First-principles data

amorphous In-Ga-Zn oxide (In:Ga:Zn = 4:2:3), In atom (bonded to 5 O; 3.78 Å from the defect) at an O vacancy (charge +2; the missing O was bonded to 1 Ga and 2 Zn; nearest metals Zn at 2.0 Å, Ga at 2.1 Å, Zn at 2.3 Å, In at 3.5 Å and Ga at 3.6 Å) by r2SCAN (remark: not checked against measurements; a learned potential made the glass; without the cell's charged background, about 0.2 eV higher per unit of positive charge; with the core hole its sign may differ) => initial-state chemical shift of the In 1s binding energy from its mean in the defect-free film 0.31 eV, In 1s BE shift (initial state only, same atom, defective minus pristine) 0.03 eV
amorphous multicomponent oxide with In, Ga and Zn cations in a mole ratio of 2:1:1, In atom (neighbours O at 2.09, 2.14, 2.17, 2.23, 2.26 and 2.33 Å; nearest metal In at 3.23 Å), no defects, quench #5 by r2SCAN (remark: not checked against measurements; a learned potential made the glass) => initial-state chemical shift of the In 1s binding energy from its mean in the defect-free film 0.13 eV
amorphous multicomponent oxide with In, Ga and Zn cations in a mole ratio of 5:1:6, In atom (bonded to 6 O; 3.72 Å from the defect) at an O vacancy holding one H (charge -1; as H on metal; the missing O was bonded to 4 In; nearest metals In at 1.7 Å, In at 2.2 Å, In at 2.3 Å, In at 2.6 Å and In at 3.7 Å) by r2SCAN (remark: not checked against measurements; a learned potential made the glass; it may ionize in a larger cell; metals trap two of the electrons, and in HSE06 such forms are almost never as stable as charge +1; without the cell's charged background, about 0.2 eV higher per unit of positive charge; with the core hole its sign may differ) => initial-state chemical shift of the In 1s binding energy from its mean in the defect-free film -0.42 eV, In 1s BE shift (initial state only, same atom, defective minus pristine) -0.10 eV
amorphous oxide of In and Ga in the atomic ratio 1:1, In atom (bonded to 6 O; 3.82 Å from the defect) at interstitial H (charge -1; as a hydroxyl; nearest metals Ga at 2.4 Å, Ga at 2.4 Å, Ga at 2.6 Å, In at 2.9 Å and In at 3.1 Å) by r2SCAN (remark: not checked against measurements; a learned potential made the glass; it may ionize in a larger cell; metals trap two of the electrons, and in HSE06 such forms are almost never as stable as charge +1; includes a lasting rearrangement of the glass; without the cell's charged background, about 0.2 eV higher per unit of positive charge; with the core hole its sign may differ) => initial-state chemical shift of the In 1s binding energy from its mean in the defect-free film 0.30 eV, In 1s BE shift (initial state only, same atom, defective minus pristine) 0.04 eV
am-InGaZnO4, In atom (bonded to 4 O; to 5 O without the defect; 1.91 Å from the defect) at an O vacancy (charge 0; the missing O was bonded to 2 In and 1 Ga; nearest metals In at 1.9 Å, In at 1.9 Å, Ga at 3.0 Å, In at 3.1 Å and Ga at 3.5 Å) by r2SCAN (remark: not checked against measurements; a learned potential made the glass; with the core hole its sign may differ) => initial-state chemical shift of the In 1s binding energy from its mean in the defect-free film 0.01 eV, In 1s BE shift (initial state only, same atom, defective minus pristine) 0.14 eV
amorphous oxide of In and Zn in the atomic ratio 1:1, In atom (bonded to 5 O; 3.67 Å from the defect) at interstitial H (charge -1; as a hydroxyl; nearest metals In at 2.3 Å, In at 2.7 Å, Zn at 2.8 Å, In at 2.8 Å and Zn at 3.0 Å) by r2SCAN (remark: not checked against measurements; a learned potential made the glass; it may ionize in a larger cell; metals trap two of the electrons, and in HSE06 such forms are almost never as stable as charge +1; includes a lasting rearrangement of the glass; without the cell's charged background, about 0.2 eV higher per unit of positive charge; with the core hole its sign may differ) => initial-state chemical shift of the In 1s binding energy from its mean in the defect-free film 0.42 eV, In 1s BE shift (initial state only, same atom, defective minus pristine) -0.07 eV
amorphous oxide of In and Ga in the atomic ratio 3:1, In atom (bonded to 6 O; 2.74 Å from the defect) at interstitial H (charge -1; as a hydroxyl; nearest metals In at 2.5 Å, In at 2.7 Å, In at 2.7 Å, In at 2.7 Å and In at 2.8 Å) by r2SCAN (remark: not checked against measurements; a learned potential made the glass; it may ionize in a larger cell; metals trap two of the electrons, and in HSE06 such forms are almost never as stable as charge +1; without the cell's charged background, about 0.2 eV higher per unit of positive charge; with the core hole its sign may differ) => initial-state chemical shift of the In 1s binding energy from its mean in the defect-free film 0.26 eV, In 1s BE shift (initial state only, same atom, defective minus pristine) 0.12 eV
amorphous multicomponent oxide with In, Ga and Zn cations in a mole ratio of 2:2:1, In atom (with a share of the trapped electrons; neighbours O at 2.17, 2.18, 2.20, 2.29 and 2.34 Å; nearest metal In at 2.83 Å; 4.95 Å from the defect) at interstitial H (charge -1; as a hydroxyl; nearest metals Ga at 2.4 Å, Zn at 2.4 Å, Ga at 2.6 Å, In at 2.8 Å and Zn at 2.9 Å) by r2SCAN (remark: not checked against measurements; a learned potential made the glass; it may ionize in a larger cell; metals trap two of the electrons, and in HSE06 such forms are almost never as stable as charge +1; without the cell's charged background, about 0.2 eV higher per unit of positive charge; with the core hole its sign may differ) => initial-state chemical shift of the In 1s binding energy from its mean in the defect-free film 0.34 eV, In 1s BE shift (initial state only, same atom, defective minus pristine) -0.20 eV
amorphous multicomponent oxide with In, Ga and Zn cations in a mole ratio of 4:1:1, In atom (neighbours O at 2.10, 2.12, 2.13, 2.15, 2.33 and 2.51 Å; nearest metal Ga at 3.09 Å; 3.2 Å from the defect) at interstitial H (charge +1; as a hydroxyl; nearest metals Ga at 2.4 Å, In at 2.6 Å, In at 2.6 Å, In at 2.9 Å and Ga at 3.2 Å) by r2SCAN (remark: not checked against measurements; a learned potential made the glass; without the cell's charged background, about 0.2 eV higher per unit of positive charge; with the core hole its sign may differ) => initial-state chemical shift of the In 1s binding energy from its mean in the defect-free film 0.21 eV, In 1s BE shift (initial state only, same atom, defective minus pristine) 0.32 eV
amorphous multicomponent oxide with In, Ga and Zn cations in a mole ratio of 1:2:1, In atom (bonded to 5 O; to 6 O without the defect; 2.87 Å from the defect) at an O vacancy (charge +2; the missing O was bonded to 1 In, 1 Ga and 1 Zn; nearest metals Zn at 2.1 Å, Ga at 2.7 Å, In at 2.9 Å, Zn at 3.4 Å and Ga at 3.5 Å) by r2SCAN (remark: not checked against measurements; a learned potential made the glass; includes a lasting rearrangement of the glass; without the cell's charged background, about 0.2 eV higher per unit of positive charge; with the core hole its sign may differ) => initial-state chemical shift of the In 1s binding energy from its mean in the defect-free film -0.05 eV, In 1s BE shift (initial state only, same atom, defective minus pristine) 0.01 eV
amorphous multicomponent oxide with In, Ga and Zn cations in a mole ratio of 3:1:1, In atom (bonded to 5 O; 3.30 Å from the defect) at interstitial H (charge -1; as H on metal; nearest metals Zn at 1.7 Å, In at 1.9 Å, Zn at 2.3 Å, In at 2.7 Å and In at 3.3 Å) by r2SCAN (remark: not checked against measurements; a learned potential made the glass; usually not the lowest form at this charge; includes a lasting rearrangement of the glass; without the cell's charged background, about 0.2 eV higher per unit of positive charge; with the core hole its sign may differ) => initial-state chemical shift of the In 1s binding energy from its mean in the defect-free film 0.39 eV, In 1s BE shift (initial state only, same atom, defective minus pristine) -0.07 eV
amorphous oxide of In and Ga in the atomic ratio 2:1, In atom (neighbours O at 2.14, 2.14, 2.18, 2.23, 2.30 and 2.55 Å; nearest metal Ga at 3.12 Å), no defects, quench #1 by r2SCAN (remark: not checked against measurements; a learned potential made the glass) => initial-state chemical shift of the In 1s binding energy from its mean in the defect-free film -0.04 eV
amorphous multicomponent oxide with In, Ga and Zn cations in a mole ratio of 10:1:1, In atom (bonded to 6 O; 2.83 Å from the defect) at interstitial H (charge -1; as a hydroxyl; nearest metals In at 2.6 Å, In at 2.7 Å, In at 2.7 Å, In at 2.8 Å and In at 2.9 Å) by r2SCAN (remark: not checked against measurements; a learned potential made the glass; it may ionize in a larger cell; metals trap two of the electrons, and in HSE06 such forms are almost never as stable as charge +1; without the cell's charged background, about 0.2 eV higher per unit of positive charge; with the core hole its sign may differ) => initial-state chemical shift of the In 1s binding energy from its mean in the defect-free film -0.32 eV, In 1s BE shift (initial state only, same atom, defective minus pristine) -0.30 eV
amorphous In-Ga-Zn oxide (In:Ga:Zn = 2:1:2), In atom (bonded to 5 O; 3.50 Å from the defect) at an O vacancy holding one H (charge -1; as H on metal; the missing O was bonded to 2 In, 1 Ga and 1 Zn; nearest metals Zn at 1.9 Å, In at 2.0 Å, In at 2.5 Å, Ga at 2.6 Å and Zn at 3.2 Å) by r2SCAN (remark: not checked against measurements; a learned potential made the glass; metals trap two of the electrons, and in HSE06 such forms are almost never as stable as charge +1; without the cell's charged background, about 0.2 eV higher per unit of positive charge; with the core hole its sign may differ) => initial-state chemical shift of the In 1s binding energy from its mean in the defect-free film 0.20 eV, In 1s BE shift (initial state only, same atom, defective minus pristine) 0.21 eV
amorphous multicomponent oxide with In, Ga and Zn cations in a mole ratio of 5:1:3, In atom (bonded to 6 O; 3.76 Å from the defect) at interstitial H (charge -1; as H on metal; nearest metals Zn at 1.7 Å, Zn at 1.8 Å, Zn at 1.9 Å, In at 3.3 Å and In at 3.3 Å) by r2SCAN (remark: not checked against measurements; a learned potential made the glass; usually not the lowest form at this charge; without the cell's charged background, about 0.2 eV higher per unit of positive charge; with the core hole its sign may differ) => initial-state chemical shift of the In 1s binding energy from its mean in the defect-free film 0.10 eV, In 1s BE shift (initial state only, same atom, defective minus pristine) -0.26 eV
amorphous oxide of In and Zn in the atomic ratio 5:1, In atom (neighbours O at 2.11, 2.13, 2.14, 2.19 and 2.24 Å; H at 1.92 Å; nearest metal In at 3.07 Å; 1.92 Å from the defect) at interstitial H (charge -1; as H on metal; nearest metals In at 1.9 Å, In at 1.9 Å, In at 2.1 Å, In at 3.0 Å and In at 3.2 Å) by r2SCAN (remark: not checked against measurements; a learned potential made the glass; usually not the lowest form at this charge; without the cell's charged background, about 0.2 eV higher per unit of positive charge; with the core hole its sign may differ) => initial-state chemical shift of the In 1s binding energy from its mean in the defect-free film -0.12 eV, In 1s BE shift (initial state only, same atom, defective minus pristine) 0.02 eV